First-principles data

DFT-r2SCAN gives polar o-Hf0.5Zr0.5O2 with 6.25% of the cations replaced by Gd and 1.56% of the O sites left vacant as compensation ((001) thin film, in-plane biaxial strain 0%, one Hf15Zr15Gd2O63 quasirandom supercell, homogeneous ferroelectric switching along the Pbcm path in which O²⁻ penetrates the cation planes) (remark: not checked against measurements) a switching barrier of 156.9 meV per formula unit, an energy of the reversed state relative to the start, with the dopants left in place of 4.1 meV per formula unit and a spontaneous polarization (half the charge switched along c) of 67.6 μC/cm². r2SCAN+rVV10 predicts that Pd cluster with 2 atoms on Ta(110) (minimum-energy surface-parallel geometry) has a shortest Pd-Pd distance within the cluster of 2.90 Å, a shortest distance to a surface Ta atom of 2.56 Å, a net Bader charge on the cluster of -1.49 e, a net Hirshfeld spin moment on the cluster of 0.0 μB and an adhesion energy against the free cluster frozen in this shape (positive if bound) of 9.89 eV. r2SCAN+rVV10 gives pseudomorphic Pd/ZrN(100) with a clean substrate surface (2-ML overlayer) a work function of 5.06 eV, a shortest distance from the first layer to substrate N of 2.10 Å, a Bader charge per atom of the first layer of -0.29 e, a magnitude of the top layer's Hirshfeld spin moment per atom of 0.00 μB and a top layer's d-band centre relative to the Fermi level of -1.24 eV. LAK on r2SCAN geometries predicts that an In atom (bonded to 5 O; 3.93 Å from the defect) at an O vacancy (charge +2; the missing O was bonded to 3 Ga and 1 Zn; nearest metals Ga at 2.1 Å, Zn at 2.3 Å, Ga at 2.4 Å, Ga at 2.4 Å and Ga at 3.1 Å) in amorphous InGaZnO4 of low density (5.53 g/cm³) (remark: such values missed their lab check, which had only other elements; a learned potential made the glass) has a quadrupole coupling C_Q of ¹¹⁵In of 76 MHz.